Simulation summary

bare Pt(111), ordered monolayer of the alcohol C18H38O (R-OH → RO* + ½ H2, R = octadecyl), 3.75 molecules per nm², 1 per cell; BEEF-vdW on rev-vdW-DF2 geometries (remark: this kind of calculation missed its lab check; such changes were mostly too negative); coating-induced work function change -0.92 eV
clean gold (111) surface, ordered monolayer of the sulfonic acid C4H10O3S (R-SO3H → RSO3* + ½ H2, R = butyl), 4.58 × 10¹⁴ molecules/cm², 1 per cell; rev-vdW-DF2 (remark: this kind of calculation missed its lab check; such changes were mostly too negative; without the herringbone reconstruction); coating-induced work function change -1.65 eV
clean (10-10) facet of AlN, ordered monolayer of the carboxylic acid C13H26O2 (R-COOH → RCOO* + H*, R = dodecyl, H* on a surface anion), 4.32 × 10¹⁴ molecules/cm², 2 per cell; BEEF-vdW on rev-vdW-DF2 geometries (remark: this kind of calculation missed its lab check; such changes were mostly too negative); Φ_coated − Φ_uncoated (step in E_vac at zero band bending) -0.39 eV
clean rhodium (111) surface, ordered monolayer of the carboxylic acid C13H23F3O2 (R-COOH → RCOO* + ½ H2, R = 12,12,12-trifluorododecyl), 4.6 × 10¹⁴ molecules/cm², 2 per cell; BEEF-vdW on rev-vdW-DF2 geometries (remark: this kind of calculation missed its lab check; such changes were mostly too negative); coating-induced work function change 0.29 eV
clean (100) facet of TiC, ordered monolayer of the carboxylic acid C7H6O2 (R-COOH → RCOO* + ½ H2, R = phenyl), 3.06 × 10¹⁴ molecules/cm², 2 per cell; rev-vdW-DF2 (remark: this kind of calculation missed its lab check; such changes were mostly too negative); coating-induced work function change -0.74 eV
clean (100) facet of MgO, ordered monolayer of the carboxylic acid C13H26O2 (R-COOH → RCOO* + H*, R = dodecyl, H* on a surface anion), 3.79 × 10¹⁴ molecules/cm², 1 per cell; rev-vdW-DF2 (remark: this kind of calculation missed its lab check; such changes were mostly too negative); Φ_coated − Φ_uncoated (step in E_vac at zero band bending) 0.84 eV
bare wurtzite ZnO(10-10), ordered monolayer of the sulfonic acid C8H18O3S (R-SO3H → RSO3* + H*, R = octyl, H* on a surface anion), 3.98 molecules per nm², 2 per cell; r2SCAN+rVV10 on rev-vdW-DF2 geometries (remark: this kind of calculation missed its lab check; such changes were mostly too negative); Φ_coated − Φ_uncoated (step in E_vac at zero band bending) -0.02 eV
clean (110) facet of RuO2, ordered monolayer of the amine C12H27N (R-NH2 → RNH2*, R = dodecyl), 3.4 × 10¹⁴ molecules/cm², 2 per cell; optB88-vdW on rev-vdW-DF2 geometries (remark: this kind of calculation missed its lab check; r2SCAN+rVV10's magnetism here may be an artefact; such changes were mostly too negative; noisy by about 0.05 eV; without spin, though the layer may be magnetic); coating-induced work function change -1.90 eV
bare Ni(111), ordered monolayer of the phosphonic acid C2H7O3P (R-PO(OH)2 → RPO3H* + ½ H2, R = ethyl), 3.85 molecules per nm², 1 per cell; r2SCAN+rVV10 on rev-vdW-DF2 geometries (remark: this kind of calculation missed its lab check; such changes were mostly too negative); coating-induced work function change -1.07 eV
bare tetragonal SrTiO3(001), TiO2-ended, ordered monolayer of the carboxylic acid C5H10O2 (R-COOH → RCOO* + H*, R = butyl, H* on a surface anion), 3.3 molecules per nm², 1 per cell; rev-vdW-DF2 (remark: this kind of calculation missed its lab check; such changes were mostly too negative); Φ_coated − Φ_uncoated (step in E_vac at zero band bending) -0.79 eV
clean iridium (111) surface, ordered monolayer of the alcohol C4H10O (R-OH → RO* + ½ H2, R = butyl), 5.24 × 10¹⁴ molecules/cm², 1 per cell; optB88-vdW on rev-vdW-DF2 geometries (remark: this kind of calculation missed its lab check; such changes were mostly too negative; noisy by about 0.05 eV); coating-induced work function change -1.25 eV
bare β-Ga2O3(010), ordered monolayer of the amine C6H7N (R-NH2 → RNH2*, R = phenyl), 4.37 molecules per nm², 3 per cell; BEEF-vdW on rev-vdW-DF2 geometries (remark: this kind of calculation missed its lab check; such changes were mostly too negative); Φ_coated − Φ_uncoated (step in E_vac at zero band bending) -2.15 eV
ZrO2(-111) (monoclinic, clean surface), ordered monolayer of the phosphonic acid C6H6F9O3P (R-PO(OH)2 → RPO3H* + H*, R = 1H,1H,2H,2H-perfluorohexyl, H* on a surface anion), 3.38 × 10¹⁴ molecules/cm², 3 per cell; rev-vdW-DF2 (remark: this kind of calculation missed its lab check; such changes were mostly too negative); Φ_coated − Φ_uncoated (step in E_vac at zero band bending) 0.48 eV
hydroxylated monoclinic HfO2(001), with 7.6 bridging OH per nm², ordered monolayer of the silanetriol C4H12O3Si (O-H* + R-Si(OH)3 → O-Si(OH)2R* + H2O, R = butyl), 3.79 molecules per nm², 1 per cell; optB88-vdW on rev-vdW-DF2 geometries (remark: this kind of calculation missed its lab check; such changes were mostly too negative; the silanes aren't cross-linked); Φ_coated − Φ_uncoated (step in E_vac at zero band bending) -0.62 eV
clean ruthenium (0001) surface, ordered monolayer of the alcohol C10H5F17O (R-OH → RO* + ½ H2, R = 1H,1H,2H,2H-perfluorodecyl), 2.27 × 10¹⁴ molecules/cm², 1 per cell; optB88-vdW on rev-vdW-DF2 geometries (remark: this kind of calculation missed its lab check; such changes were mostly too negative; noisy by about 0.05 eV); coating-induced work function change -0.05 eV
unpassivated tetragonal W2N(001) slab with the β-Mo2N structure, ordered monolayer of the amine C8H19N (R-NH2 → RNH2*, R = octyl), 5.46 × 10¹⁴ molecules/cm², 1 per cell; r2SCAN+rVV10 on rev-vdW-DF2 geometries (remark: this kind of calculation missed its lab check; such changes were mostly too negative); coating-induced work function change -2.49 eV
clean tantalum (110) surface, ordered monolayer of the carboxylic acid C13H10O2 (R-COOH → RCOO* + ½ H2, R = biphenyl-4-yl), 5.21 × 10¹⁴ molecules/cm², 2 per cell; r2SCAN+rVV10 on rev-vdW-DF2 geometries (remark: this kind of calculation missed its lab check; such changes were mostly too negative; a carboxylate has bent over, and binds through its carbon too); coating-induced work function change -1.67 eV
clean rutile TiO2 (110) surface, ordered monolayer of the sulfonic acid C18H38O3S (R-SO3H → RSO3* + H*, R = octadecyl, H* on a surface anion), 5.23 × 10¹⁴ molecules/cm², 2 per cell; rev-vdW-DF2 (remark: this kind of calculation missed its lab check; sensitive to the slab's thickness; such changes were mostly too negative; not every molecule is bonded to the surface; protons moved, so the layer isn't quite the equation's product); Φ_coated − Φ_uncoated (step in E_vac at zero band bending) -0.99 eV
pristine α-Al2O3(1-102), ordered monolayer of the alcohol C8H18O (R-OH → RO* + H*, R = octyl, H* on a surface anion), 4.11 × 10¹⁴ molecules/cm², 1 per cell; rev-vdW-DF2 (remark: this kind of calculation missed its lab check; such changes were mostly too negative); Φ_coated − Φ_uncoated (step in E_vac at zero band bending) -0.51 eV
clean (110) facet of NiAl, ordered monolayer of the sulfonic acid C12H26O3S (R-SO3H → RSO3* + ½ H2, R = dodecyl), 4.33 × 10¹⁴ molecules/cm², 1 per cell; optB88-vdW on rev-vdW-DF2 geometries (remark: this kind of calculation missed its lab check; such changes were mostly too negative; noisy by about 0.05 eV); coating-induced work function change -1.39 eV
clean aluminum (111) surface, ordered monolayer of the alkyne C20H38 (R-C≡CH → RCC* + ½ H2, R = octadecyl), 4.84 × 10¹⁴ molecules/cm², 1 per cell; rev-vdW-DF2 (remark: this kind of calculation missed its lab check; such changes were mostly too negative; a thicker slab binds a little more weakly); coating-induced work function change -1.45 eV
clean niobium (110) surface, ordered monolayer of the phosphonic acid C18H39O3P (R-PO(OH)2 → RPO3H* + ½ H2, R = octadecyl), 3.72 × 10¹⁴ molecules/cm², 2 per cell; BEEF-vdW on rev-vdW-DF2 geometries (remark: this kind of calculation missed its lab check; such changes were mostly too negative); coating-induced work function change -1.90 eV
clean (110) facet of RuAl, ordered monolayer of the amine C4H11N (R-NH2 → RNH2*, R = butyl), 3.99 × 10¹⁴ molecules/cm², 1 per cell; optB88-vdW on rev-vdW-DF2 geometries (remark: this kind of calculation missed its lab check; r2SCAN+rVV10's magnetism here may be an artefact; such changes were mostly too negative; noisy by about 0.05 eV); coating-induced work function change -2.59 eV
bare W(110), ordered monolayer of C6H6O (R-OH → RO* + ½ H2, R = phenyl), 3.54 molecules per nm², 1 per cell; rev-vdW-DF2 (remark: this kind of calculation missed its lab check; such changes were mostly too negative); coating-induced work function change -1.13 eV
clean rhenium (0001) surface, ordered monolayer of the carboxylic acid C11H5F17O2 (R-COOH → RCOO* + ½ H2, R = 1H,1H,2H,2H-perfluorodecyl), 3.81 × 10¹⁴ molecules/cm², 1 per cell; optB88-vdW on rev-vdW-DF2 geometries (remark: this kind of calculation missed its lab check; such changes were mostly too negative; noisy by about 0.05 eV); coating-induced work function change 0.36 eV
bare rutile GeO2(110), ordered monolayer of the sulfonic acid C10H5F17O3S (R-SO3H → RSO3* + H*, R = 1H,1H,2H,2H-perfluorodecyl, H* on a surface anion), 2.8 molecules per nm², 1 per cell; rev-vdW-DF2 (remark: this kind of calculation missed its lab check; sensitive to the slab's thickness; such changes were mostly too negative); Φ_coated − Φ_uncoated (step in E_vac at zero band bending) -0.98 eV
clean copper (100) surface, ordered monolayer of the phosphonic acid C11H23O3P (R-PO(OH)2 → RPO3H* + ½ H2, R = undec-10-enyl), 5.26 × 10¹⁴ molecules/cm², 2 per cell; BEEF-vdW on rev-vdW-DF2 geometries (remark: this kind of calculation missed its lab check; such changes were mostly too negative; a proton has passed between the heads, so the equation gives their average form); coating-induced work function change -0.39 eV
clean (100) facet of TiN, ordered monolayer of the phosphonic acid C12H24F3O3P (R-PO(OH)2 → RPO3H* + ½ H2, R = 12,12,12-trifluorododecyl), 4.48 × 10¹⁴ molecules/cm², 2 per cell; rev-vdW-DF2 (remark: this kind of calculation missed its lab check; such changes were mostly too negative); coating-induced work function change 2.28 eV
bare GaN(10-10), ordered monolayer of the alcohol C10H5F17O (R-OH → RO* + H*, R = 1H,1H,2H,2H-perfluorodecyl, H* on a surface anion), 2.43 molecules per nm², 2 per cell; optB88-vdW on rev-vdW-DF2 geometries (remark: this kind of calculation missed its lab check; such changes were mostly too negative); Φ_coated − Φ_uncoated (step in E_vac at zero band bending) -0.10 eV
clean rutile SnO2 (110) surface, ordered monolayer of the phosphonic acid C2H7O3P (R-PO(OH)2 → RPO3H* + H*, R = ethyl, H* on a surface anion), 3.11 × 10¹⁴ molecules/cm², 2 per cell; r2SCAN+rVV10 on rev-vdW-DF2 geometries (remark: this kind of calculation missed its lab check; sensitive to the slab's thickness; such changes were mostly too negative; a proton has passed between the heads, so the equation gives their average form); Φ_coated − Φ_uncoated (step in E_vac at zero band bending) -1.60 eV
bare CoSi2(111), ending in a Si-Co-Si trilayer, ordered monolayer of the thiol C12H26S (R-SH → RS* + ½ H2, R = dodecyl), 5.47 × 10¹⁴ molecules/cm², 2 per cell; rev-vdW-DF2 (remark: this kind of calculation missed its lab check; such changes were mostly too negative); coating-induced work function change -2.38 eV
clean molybdenum (110) surface, ordered monolayer of the thiol C7H8S (R-SH → RS* + ½ H2, R = benzyl), 4.09 × 10¹⁴ molecules/cm², 2 per cell; rev-vdW-DF2 (remark: this kind of calculation missed its lab check; such changes were mostly too negative); coating-induced work function change -1.47 eV